[DFT-r2SCAN] via-interface model of hcp Ru(0001) below and above 7 atomic planes of Ta-terminated rock-salt TaN(111), layers named in order from the bottom, domain matching 4:3:4 in surface cells, strain within 0.3%, close-packed rows offset in azimuth by 30° then 30° relative to the preceding layer (remark: an idealized interface): net Bader charge per area of the lower Ru = -5.9 e/nm², net Bader charge per area of the TaN = 11.7 e/nm², net Bader charge per area of the upper Ru = -5.8 e/nm²